{"compound": "Hg6Cd4Se4TeS5", "space_group": "Pm, no. 6", "method": "PBEsol", "energy of mixing from Cd2Hg3Se2Te3 and Cd2Hg3Se2S3 in the R3m structure [meV/atom]": 16.75}